[r²SCAN+rVV10 with HSE06 band edges] CsAs2Se3 (Pnma, #62), H interstitial, growth conditions most conducive to defect formation: defect formation energy ΔHD,q (q = +1, EF = EV) = 0.44 eV, defect formation energy ΔHD,q (q = -1, EF = EV) = 2.28 eV